ordered W0.5Mo0.5S2, freestanding sheet by HSE06@PBE -> E_vac − E_VBM 6.0 eV
tetragonal Si2CGe (space group P-4m2) by r2SCAN meta-GGA -> volume per atom 15 Å³/atom
cubic ordered Ba0.5Ca0.5TiO3 (space group Fm-3m), in the BaSrTi2O6 lattice by DFT (PBE) -> computed bandgap energy 1.8 eV
ScGeInTe4, sheet by DFT (PBEsol) -> computed bandgap energy 0.0 eV
orthorhombic Fe5Co2Pd2Ni (space group Amm2) by EAM (force field) (remark: doubtful: it relaxed to a cell whose proportions differ from the given one's by over 8%) -> lowest optical phonon frequency at Γ (imaginary shown as negative) 44.24 cm^-1
orthorhombic ordered PtGe0.5Si0.5 (space group Pmc2_1), ε_biax = -1% in the (001) plane by SevenNet-0 (machine-learned potential) -> E_strain 0.994 meV atom⁻¹, average in-plane stress (tensile positive) -0.968 GPa
rhombohedral SrAl2ZrO6 (space group R32) by DFT (PBE) -> heat of formation -3.0 eV atom⁻¹
tetragonal strontium carbide, +3% strain along [110], no Poisson relaxation by DFT (PBE) -> mean nearest-neighbor separation 1.766 angstrom, distance from carbon to the closest atom in its first coordination shell 1.263 angstrom, maximum first-shell bond length around carbon 1.263 angstrom
hexagonal ordered In0.5Ga0.5Te (space group P-6m2) by DFT-LDA (remark: without LO-TO splitting) -> highest-frequency Γ mode without LO–TO splitting 280 cm^-1
tetragonal ordered Hf0.5Zr0.5O2 (space group P-4m2), ε_biax = +1.2% in the (100) plane by PET-MAD-S 1.6 (machine-learned potential) -> volume per atom 11 Å³/atom
orthorhombic Pb2TiNbO6 (space group Pmm2) by rev-vdW-DF2 -> crystal density 8.386 g/cm3, mean nearest-neighbor separation 2.117 angstrom, cell length a 4.013 angstrom, b-axis lattice constant 8.023 angstrom, unit cell dimension c 4.005 angstrom, average distance from the Ti site to its 5 nearest neighbors 1.994 angstrom
AcN (space group P63mc), +0.75% biaxial strain in the (0001) plane by r2SCAN meta-GGA (remark: without LO-TO splitting) -> highest-frequency Γ mode without LO–TO splitting 379 cm^-1